1. In5Ga3Te2Se4S2 in Pm: PET-MAD-S 1.6+D3(BJ) (machine-learned potential) volume 28.2 Å³/atom
2. Mo2SnS6 in P3m1, Fe at the Mo position (Fe_Mo) (site 1 of 2), 1 in every 8 substituted: LDA (remark: doubtful: the moment doesn't fit the electron count, so bands are partly filled on this k-mesh) computed gap between filled and empty levels 0.000 eV
3. Al4Hf2ZrC6 in R3m, B at the C position (B_C) (site 2 of 6), 1 in every 24 substituted: r2SCAN+SOC density of states within about 0.4 eV of the Fermi level 0.128 states/eV per atom
4. RbGeVCl6 in P312: MACE-MPA-0+D3(BJ) (machine-learned potential) formation energy -1.46 eV/atom
5. Rh2Cu5 in P-1, neutral H in an interstitial position (H_i), 28-atom supercell: r2SCAN density of states within about 0.4 eV of the Fermi level 0.846 states/eV per atom
6. Sc3Te2S2 in C2/m: PBEsol formation energy -1.64 eV/atom
7. ordered InP0.6Sb0.4 in C2, neutral P on the Sb site (P_Sb), 40-atom supercell: r2SCAN+SOC computed widest gap near the Fermi level 0.350 eV, computed gap between filled and empty levels 0.350 eV
8. Ta4Al3 in P6/mmm: r2SCAN lattice constant a 5.112 Å, lattice constant c 5.118 Å